DFT results

- W₂TaAl₃ in Cmmm, #65: PET-OMat-S (machine-learned potential) (remark: without LO-TO splitting) highest phonon wavenumber at q = 0 (without LO–TO splitting) 340 cm⁻¹
- SrIn₂I₄ in C2/m, #12: LDA hole eff. mass (directional harmonic avg.) 1.075 m_0
- GeSi₄C₅ in Imm2, #44: PET-OMat-S (machine-learned potential) compression modulus 197 GPa
- TaRu2In in Fm-3m: PBEsol+DMFT largest long-lived d-shell local moment in the paramagnetic state 0.029 Bohr magnetons, maximum instantaneous local moment of a d shell 1.462 Bohr magnetons, m*/m_band 1.154
- WTiS₃Te in P3m1, #156: HSE03 total magnetic moment per atom 0.01 μB/atom
- CaAl2C2 in P-3m1, at 2 GPa: r²SCAN (remark: without LO-TO splitting) highest phonon wavenumber at q = 0 (without LO–TO splitting) 610 cm⁻¹
- ScAl₄Sb₅ in I4̄, #82: HLE17 hole eff. mass (directional harmonic avg.) 0.582 m_0
- BeMg₄Se₅ in I4̄, #82: r²SCAN min. optical phonon freq. at Γ (imag. as negative) 92.02 cm⁻¹, average ε∞ 4.517, long-wavelength refractive index n∞ averaged over polarisation directions 2.125, linear birefringence (e-ray index minus o-ray index) 0.002
- Fr₂CuAgTiS₄ in C222, #21: GGA-PBEsol atomic volume 26.0 Å3/atom
- Ti₄Ta₃VMn₂ in Amm2, #38: BLYP near-Fermi-level density of states (DOS, window half-width ≈ 0.4 eV) 1.384 states/eV per atom
- CsKS in R-3m, on the lattice of CsKSe: r²SCAN min. optical phonon freq. at Γ (imag. as negative) 42.44 cm⁻¹, average ε∞ 3.031, long-wavelength refractive index n∞ averaged over polarisation directions 1.741, linear birefringence (e-ray index minus o-ray index) -0.025
- ZrSn₂S₃Se₃ in P3m1, #156, +1.5% uniaxial strain along [11-20], other dimensions held: rVV10 calculated VBM–CBM gap 0.46 eV